Calculated properties

zinc-blende GaAs (F-43m), W on Ga's site, in its lowest form at each charge by hybrid DFT (HSE06) → V_rel (q = -1, EF = VBM) 2.6 Å³, ΔV_rel (q = -1, EF = EC) -16.2 Å³, strain derivative of the defect formation energy, dE_f/dε, for biaxial tension in the (001) plane, q = -1, EF at the VBM -13 meV/%, ∂E_form/∂ε for [110] uniaxial loading with free lateral relaxation, tensile strain positive, charge -1, Fermi energy at the VBM -6 meV/%
AlN, complex formed by a hydrogen interstitial and a hafnium-for-aluminum substitution, in its lowest form at each charge by hybrid DFT (HSE06) (remark: the pair may not be bound; not checked against measurements) → V_rel (q = +2, EF = VBM) 10.1 Å³, ΔV_rel (q = +2, EF = EC) 24.1 Å³, strain derivative of the defect formation energy, dE_f/dε, for biaxial tension in the (001) plane, q = +2, EF at the VBM -53 meV/%, dE_f/dε for uniaxial stress ∥ [100] (ε > 0 in tension, q = +2, EF = E_VBM, min. over orientations) -24 meV/%, maximum strain derivative of the defect formation energy over orientations, uniaxial tension along [100], charge state +2, Fermi level at the VBM -16 meV/%
GaN, complex formed by a gallium monovacancy and a beryllium-for-gallium substitution, in its lowest form at each charge by DFT (r2SCAN) (remark: the pair may not be bound; not checked against measurements) → V_rel (q = -3, EF = VBM) -3.0 Å³, ΔV_rel (q = -3, EF = EC) -20.2 Å³, strain derivative of the defect formation energy, dE_f/dε, for biaxial tension in the (001) plane, q = -3, EF at the VBM 130 meV/%, dE_f/dε for uniaxial stress ∥ [100] (ε > 0 in tension, q = -3, EF = E_VBM, min. over orientations) 34 meV/%, maximum strain derivative of the defect formation energy over orientations, uniaxial tension along [100], charge state -3, Fermi level at the VBM 57 meV/%
Si, complex formed by a sulfur substitutional and a sulfur substitutional, in its lowest form at each charge by DFT (r2SCAN) → V_rel (q = 0) -1.8 Å³, slope of the defect formation energy versus biaxial strain in the (001) plane (tensile positive) for charge state 0 14 meV/%, minimum ∂E_form/∂ε over orientations, uniaxial tension along [110] with lateral relaxation, charge state 0 -19 meV/%, rate of change of the formation energy with uniaxial-stress tensile strain along [110], q = 0, highest value over orientations 32 meV/%
monoclinic HfO2 (P21/c), Ti on Hf's site next to Y on Hf's site, in its lowest form at each charge by DFT (r2SCAN) (remark: the pair may not be bound; not checked against measurements) → V_rel (q = -2, EF = VBM) 7.5 Å³, ΔV_rel (q = -2, EF = EC) 5.8 Å³
4H-SiC, complex formed by a gallium-for-silicon substitution and a chlorine-for-carbon substitution, in its lowest form at each charge by hybrid DFT (HSE06) (remark: not checked against measurements) → V_rel (q = +1, EF = VBM) 14.7 Å³, ΔV_rel (q = +1, EF = EC) 15.0 Å³, strain derivative of the defect formation energy, dE_f/dε, for biaxial tension in the (001) plane, q = +1, EF at the VBM -467 meV/%, dE_f/dε for uniaxial stress ∥ [100] (ε > 0 in tension, q = +1, EF = E_VBM, min. over orientations) -193 meV/%, maximum strain derivative of the defect formation energy over orientations, uniaxial tension along [100], charge state +1, Fermi level at the VBM -169 meV/%
bixbyite Y2O3, complex formed by an oxygen monovacancy and a germanium-for-yttrium substitution, in its lowest form at each charge by DD-r2SCAN (remark: not checked against measurements) → V_rel (q = +1, EF = VBM) -6.8 Å³, ΔV_rel (q = +1, EF = EC) -2.1 Å³, min. slope of formation energy vs. (001) biaxial tensile strain across orientational variants of the defect, q = +1, EF = VBM 19 meV/%, (dE_f/dε_∥)_max over orientations, (001) biaxial strain, tension positive, q = +1, EF = E_VBM 92 meV/%, dE_f/dε for uniaxial stress ∥ [110] (ε > 0 in tension, q = +1, EF = E_VBM, min. over orientations) -15 meV/%, maximum strain derivative of the defect formation energy over orientations, uniaxial tension along [110], charge state +1, Fermi level at the VBM 60 meV/%
CaF2 (Fm-3m), La on Ca's site next to a vacancy of Ca, in its lowest form at each charge by DD-r2SCAN (remark: not checked against measurements) → V_rel (q = -1, EF = VBM) 21.1 Å³, ΔV_rel (q = -1, EF = EC) 9.7 Å³, min. slope of formation energy vs. (001) biaxial tensile strain across orientational variants of the defect, q = -1, EF = VBM -189 meV/%, (dE_f/dε_∥)_max over orientations, (001) biaxial strain, tension positive, q = -1, EF = E_VBM -158 meV/%, dE_f/dε for uniaxial stress ∥ [110] (ε > 0 in tension, q = -1, EF = E_VBM, min. over orientations) -53 meV/%, maximum strain derivative of the defect formation energy over orientations, uniaxial tension along [110], charge state -1, Fermi level at the VBM -35 meV/%
beta-Ga2O3 (#12), complex formed by a tin-for-gallium substitution and a nitrogen-for-oxygen substitution, in its lowest form at each charge by hybrid DFT (HSE06) (remark: not checked against measurements) → V_rel (q = 0) 8.9 Å³, slope of the defect formation energy versus biaxial strain in the (001) plane (tensile positive) for charge state 0 -151 meV/%, slope of defect formation energy vs. axial tensile strain, uniaxial stress in the [100] direction, q = 0 -40 meV/%
α-Al2O3, tantalum interstitial, in the lowest form on its migration path by DFT (r2SCAN) (remark: a rival form or path lies close; not checked against measurements) → V_rel (q = +2, EF = VBM) 23.9 Å³, ΔV_rel (q = +2, EF = EC) 39.8 Å³
α-quartz SiO2 (P3221), Hf on Si's site next to interstitial K, in its lowest form at each charge by DFT (r2SCAN) (remark: depends on the cell's size; not checked against measurements) → V_rel (q = +1, EF = VBM) 51.0 Å³, ΔV_rel (q = +1, EF = EC) 65.9 Å³, strain derivative of the defect formation energy, dE_f/dε, for biaxial tension in the (001) plane, q = +1, EF at the VBM -234 meV/%, dE_f/dε for uniaxial stress ∥ [100] (ε > 0 in tension, q = +1, EF = E_VBM, min. over orientations) -149 meV/%, maximum strain derivative of the defect formation energy over orientations, uniaxial tension along [100], charge state +1, Fermi level at the VBM -16 meV/%
ZnO, complex formed by a hydrogen interstitial and a tin-for-zinc substitution, in its lowest form at each charge by DD-r2SCAN (remark: not checked against measurements) → V_rel (q = +1, EF = VBM) 14.2 Å³, ΔV_rel (q = +1, EF = EC) 16.7 Å³, strain derivative of the defect formation energy, dE_f/dε, for biaxial tension in the (001) plane, q = +1, EF at the VBM -179 meV/%, dE_f/dε for uniaxial stress ∥ [100] (ε > 0 in tension, q = +1, EF = E_VBM, min. over orientations) -66 meV/%, maximum strain derivative of the defect formation energy over orientations, uniaxial tension along [100], charge state +1, Fermi level at the VBM -16 meV/%
zinc-blende GaP (F-43m), Ga on P's site, in its lowest form at each charge by hybrid DFT (HSE06) (remark: not checked against measurements) → V_rel (q = -2, EF = VBM) 9.4 Å³, ΔV_rel (q = -2, EF = EC) 15.8 Å³, strain derivative of the defect formation energy, dE_f/dε, for biaxial tension in the (001) plane, q = -2, EF at the VBM -59 meV/%, ∂E_form/∂ε for [110] uniaxial loading with free lateral relaxation, tensile strain positive, charge -2, Fermi energy at the VBM -29 meV/%
α-quartz GeO2, complex formed by a fluorine-for-oxygen substitution and a fluorine-for-oxygen substitution, in its lowest form at each charge by DD-r2SCAN (remark: the pair may not be bound; not checked against measurements) → V_rel (q = -2, EF = VBM) 0.2 Å³, ΔV_rel (q = -2, EF = EC) -15.0 Å³, strain derivative of the defect formation energy, dE_f/dε, for biaxial tension in the (001) plane, q = -2, EF at the VBM -47 meV/%, dE_f/dε for uniaxial stress ∥ [100] (ε > 0 in tension, q = -2, EF = E_VBM, min. over orientations) -26 meV/%, maximum strain derivative of the defect formation energy over orientations, uniaxial tension along [100], charge state -2, Fermi level at the VBM -12 meV/%
orthorhombic Ni2Si (#62), P on Si's site near Si on Ni's site, replacing one 4c Ni atom whose nearest neighbor is Si at 2.32 Å by DFT (r2SCAN) → relaxation volume in a 192-site supercell 3.8 Å³, d_min(defect–Ni) 2.15 Å, Bader charge of the P defect atom -0.33 e
TiN, beryllium-for-titanium substitution by RPBE (remark: not checked against measurements) → defect relaxation volume -2.7 Å³, biaxial strain coefficient of the formation energy, (001) plane, tensile strain positive 68 meV/%, formation energy change per unit tensile strain under [100] uniaxial stress 28 meV/%